{"formula": "monoclinic BeGeNa2O4", "sg": "Pc, #7", "case": "without spin polarization", "xc": "DFT-r2SCAN", "formation enthalpy [eV per atom]": -2.2}
{"formula": "antiperovskite Cr3NSn", "xc": "DFT-PBE", "formation enthalpy [eV per atom]": -0.1}
{"formula": "orthorhombic ClHfS", "sg": "Pmmn, #59", "xc": "r²SCAN+rVV10", "formation enthalpy [eV per atom]": -1.9}
{"formula": "cubic O12Rh2Si3Sr3", "sg": "Ia-3d, #230", "xc": "DFT-r2SCAN", "formation enthalpy [eV per atom]": -2.6}
{"formula": "tetragonal ordered Cs0.5Na0.5Br", "sg": "P4/mmm, #123", "xc": "r²SCAN+rVV10", "formation enthalpy [eV per atom]": -1.8}
{"formula": "tetragonal BN4PZn2", "sg": "I-4, #82", "xc": "r²SCAN+rVV10", "formation enthalpy [eV per atom]": -0.7}
{"formula": "tetragonal Ge2Ir2Sm", "sg": "P4/nmm, #129", "xc": "DFT-r2SCAN", "formation enthalpy [eV per atom]": -0.9}
{"formula": "orthorhombic Os2U2W", "sg": "Cmcm, #63", "xc": "DFT-r2SCAN", "formation enthalpy [eV per atom]": -0.1}
{"formula": "vacancy-ordered double perovskite K2TiCl6", "sg": "Fm-3m", "xc": "r²SCAN+rVV10", "formation enthalpy [eV per atom]": -2.2, "expt.": "formation enthalpy = -1747 kJ/mol"}
{"formula": "Cs4RbCl5", "sg": "Cmcm", "xc": "DFT-PBE", "formation enthalpy [eV per atom]": -2.0}
{"formula": "cubic GdPt7", "sg": "Fm-3m, #225", "xc": "DFT-PBE", "formation enthalpy [eV per atom]": -0.4}
{"formula": "rhombohedral O3TiV", "sg": "R3c, #161", "xc": "r²SCAN+rVV10", "formation enthalpy [eV per atom]": -3.0}
{"formula": "Tb2SeS3", "sg": "Cc", "xc": "DFT-r2SCAN", "formation enthalpy [eV per atom]": -2.0}
{"formula": "monoclinic Dy2KNiO5", "sg": "C2/m, #12", "xc": "DFT-r2SCAN", "formation enthalpy [eV per atom]": -2.7}
{"formula": "monoclinic GaLa2MoO6", "sg": "P2_1/c, #14", "xc": "DFT-r2SCAN", "formation enthalpy [eV per atom]": -2.9}
{"formula": "tetragonal In5IrLu", "sg": "P4/mmm, #123", "xc": "DFT-PBE", "formation enthalpy [eV per atom]": -0.3}
{"formula": "monoclinic Cd3Cu2Ni2O8", "sg": "C2/m, #12", "xc": "DFT-r2SCAN", "formation enthalpy [eV per atom]": -1.0}
{"formula": "Gd2Mg3Ru", "sg": "P4/mmm", "xc": "DFT-r2SCAN", "formation enthalpy [eV per atom]": -0.2}
{"formula": "tetragonal HfOTe", "sg": "P4/nmm, #129", "xc": "DFT-PBE", "formation enthalpy [eV per atom]": -2.1}
{"formula": "monoclinic HfPbS4Tl2", "sg": "P2/m, #10", "xc": "r²SCAN+rVV10", "formation enthalpy [eV per atom]": -1.0}
{"formula": "monoclinic Hg3O5S", "sg": "C2, #5", "xc": "DFT-r2SCAN", "formation enthalpy [eV per atom]": -0.8}
{"formula": "tetragonal BrF5Fe2", "sg": "P4/nbm, #125", "xc": "r²SCAN+U+rVV10", "formation enthalpy [eV per atom]": -2.2}
{"formula": "RbCoF4", "sg": "Cm", "xc": "r²SCAN+U", "formation enthalpy [eV per atom]": -2.5}
{"formula": "tetragonal BaBr4STl4", "sg": "I4/mmm, #139", "xc": "DFT-r2SCAN", "formation enthalpy [eV per atom]": -1.3}
{"formula": "cubic Fe2SiTa", "sg": "Fm-3m, #225", "xc": "DFT-r2SCAN", "formation enthalpy [eV per atom]": -0.3}
{"formula": "monoclinic F2MnO", "sg": "Cc, #9", "xc": "DFT-r2SCAN", "formation enthalpy [eV per atom]": -2.3}
{"formula": "tetragonal F3Mo", "sg": "I4/mmm, #139", "xc": "DFT-r2SCAN", "formation enthalpy [eV per atom]": -2.6}
{"formula": "rhombohedral CeF6Mg", "sg": "R-3, #148", "xc": "r²SCAN+rVV10", "formation enthalpy [eV per atom]": -3.9}
{"formula": "cubic CoH2", "sg": "Fm-3m, #225", "xc": "DFT-r2SCAN", "formation enthalpy [eV per atom]": 0.1}
{"formula": "Hf8Pt3B6", "sg": "Cmmm", "xc": "DFT-r2SCAN", "formation enthalpy [eV per atom]": -0.9}
{"formula": "rhombohedral F6MnP", "sg": "R-3, #148", "xc": "r²SCAN+U", "formation enthalpy [eV per atom]": -2.4}
{"formula": "orthorhombic B2Co2ReW", "sg": "Pmc2_1, #26", "xc": "DFT-r2SCAN", "formation enthalpy [eV per atom]": -0.3}